First-principles data

Ta2MoO6 [P-31m, #162] / HSE06 / electronic part of the relative permittivity (εel) 6.94 / refractive index 2.63 / refractive index anisotropy (Δn) 0.433 / reflectance in the transparent region below the gap 0.202 / electronic dipole polarizability 17.0 Å³ per formula unit
BaCuScSe3 [Cmcm] / HSE06 / electronic part of the relative permittivity (εel) 7.00 / refractive index 2.65 / refractive index anisotropy (Δn) 0.227 / reflectance in the transparent region below the gap 0.204 / electronic dipole polarizability 23.1 Å³ per formula unit
CaAl2Si2-type BaCd2As2 [P-3m1, #164] / HSE06 / electronic part of the relative permittivity (εel) 11.0 / refractive index 3.32 / refractive index anisotropy (Δn) 0.175 / reflectance in the transparent region below the gap 0.288 / electronic dipole polarizability 25.0 Å³ per formula unit
trippkeite copper(II) metaarsenite / r2SCAN and HSE06 / electronic part of the relative permittivity (εel) 3.58 / ionic permittivity 3.63 / refractive index 1.89 / refractive index anisotropy (Δn) 0.201 / reflectance in the transparent region below the gap 0.095 / electronic dipole polarizability 11.5 Å³ per formula unit; vs observed: refractive index 2.12 (trippkeite, at 589 nm, along c)
BaGeTe2 [C2/c, #15] / HSE06 / electronic part of the relative permittivity (εel) 7.77 / refractive index 2.79 / refractive index anisotropy (Δn) 0.631 / reflectance in the transparent region below the gap 0.223 / electronic dipole polarizability 25.2 Å³ per formula unit
PtSnO4 [I41md, #109] / r2SCAN / electronic part of the relative permittivity (εel) 6.49 / ionic permittivity 5.34 / refractive index 2.55 / refractive index anisotropy (Δn) 0.121 / reflectance in the transparent region below the gap 0.190 / electronic dipole polarizability 10.6 Å³ per formula unit
Dy2OS2 [P21/c, #14] / r2SCAN / electronic part of the relative permittivity (εel) 5.82 / ionic permittivity 10.6 / refractive index 2.41 / refractive index anisotropy (Δn) 0.089 / reflectance in the transparent region below the gap 0.171 / electronic dipole polarizability 14.1 Å³ per formula unit
molybdenum trichloride oxide [P21/c, #14] / r2SCAN+U+rVV10 and HSE06 / electronic part of the relative permittivity (εel) 3.39 / ionic permittivity 1.50 / refractive index 1.84 / refractive index anisotropy (Δn) 0.172 / reflectance in the transparent region below the gap 0.088 / electronic dipole polarizability 12.1 Å³ per formula unit
GdCuOSe [P4/nmm] / r2SCAN and HSE06 / electronic part of the relative permittivity (εel) 6.59 / ionic permittivity 12.0 / refractive index 2.57 / refractive index anisotropy (Δn) 0.172 / reflectance in the transparent region below the gap 0.193 / electronic dipole polarizability 10.4 Å³ per formula unit
BiZn2ScO6 [R3, #146] / HSE06 / electronic part of the relative permittivity (εel) 4.54 / refractive index 2.13 / refractive index anisotropy (Δn) 0.040 / reflectance in the transparent region below the gap 0.131 / electronic dipole polarizability 15.1 Å³ per formula unit
Zn4Si2O7(OH)2·H2O [Imm2, #44] / r2SCAN / electronic part of the relative permittivity (εel) 2.67 / ionic permittivity 3.14 / refractive index 1.64 / refractive index anisotropy (Δn) 0.026 / reflectance in the transparent region below the gap 0.058 / electronic dipole polarizability 19.6 Å³ per formula unit; vs observed: refractive index 1.62 (hemimorphite, at 589 nm), size of the birefringence 0.022 (hemimorphite, at 589 nm)
BaAgScTe2Se [Cmcm] / r2SCAN and r2SCAN+rVV10 (remark: has imaginary modes) / electronic part of the relative permittivity (εel) 8.82 / refractive index 2.97 / refractive index anisotropy (Δn) 0.247 / reflectance in the transparent region below the gap 0.246 / electronic dipole polarizability 29.4 Å³ per formula unit / largest ωLO among the polar modes 237 cm⁻¹